Ga2Te3 (Cc) | hybrid DFT (HSE06) | theoretical least direct gap 1.54 eV | theoretical band gap with spin-orbit coupling 1.15 eV; vs expt.: Ga2Te3 (F-43m): band gap = 1.1 eV (298 K)
FeCo8 (I4/mmm), (411) surface | DFT (r2SCAN) | surface energy 2.63 J/m2
ScInS3 (R3c) | DFT (r2SCAN) | formation energy -1.44 eV/atom
ZnBeO2 (Pna2_1) | DFT (r2SCAN) | volume 9.0 Å³/atom
Mg2HgSe3 (Cc) | r2SCAN's bands fitted to HSE06's (with spin-orbit coupling) | band gap of the bands used, in HSE06 with spin-orbit coupling 2.09 eV
La2Pd3Si (Pmm2) | DFT (r2SCAN) | resistivity at 300 K of a square wire 8 nm wide in r2SCAN, with any correction for spin-orbit coupling 76.4 μΩ cm | Drude lifetime of the electrons at 300 K in r2SCAN, with any correction for spin-orbit coupling 6.5 fs | phonon-limited resistivity at 77 K by Ziman's formula in r2SCAN, with any correction for spin-orbit coupling 14.12 μΩ cm | plasma energy in r2SCAN 3.33 eV | rise of the phonon-limited resistivity with temperature at 300 K in r2SCAN, with any correction for spin-orbit coupling 0.346 % per K | ratio of the highest to the lowest resistivity by direction in r2SCAN, with any correction for spin-orbit coupling 1.49
Li2PdGe (F-43m) | DFT (r2SCAN) | bulk modulus 82 GPa
PbSc2S4 (Pnma) | DFT (r2SCAN) | formation energy -1.76 eV/atom